| Compound | Space group | Case | Functional | Net magnetic moment [μB per atom] |
|---|---|---|---|---|
| antiperovskite Co4N | - | - | HSEsol | 1.39 |
| CrTaN2 | R-3m | - | HSE06 | 0.50 |
| Ag2CeSe4Y | C2/m, no. 12 | - | PBEsol | 0.12 |
| CdMnTe2 | Cmmm, no. 65 | (100) plane strained biaxially by +2% | r2SCAN | 0.00 |